1. Pt6Ni5Fe (Immm): r²SCAN mean atoms-in-molecules (AIM) charge on Fe 0.94 e, mean atoms-in-molecules (AIM) charge on Ni 0.40 e, mean atoms-in-molecules (AIM) charge on Pt -0.49 e
2. Cu6PtPd (P4/mmm): r²SCAN mean atoms-in-molecules (AIM) charge on Pd -0.39 e, mean atoms-in-molecules (AIM) charge on Pt -0.69 e, mean atoms-in-molecules (AIM) charge on Cu 0.18 e
3. Au2AgMn (Fm-3m): r²SCAN mean atoms-in-molecules (AIM) charge on Mn 1.04 e, mean atoms-in-molecules (AIM) charge on Ag 0.15 e, mean atoms-in-molecules (AIM) charge on Au -0.59 e
4. C10H13Br2N (Fdd2): r2SCAN+rVV10 mean atoms-in-molecules (AIM) charge on C 0.08 e, mean atoms-in-molecules (AIM) charge on H 0.06 e, mean atoms-in-molecules (AIM) charge on N -1.27 e, mean atoms-in-molecules (AIM) charge on Br -0.19 e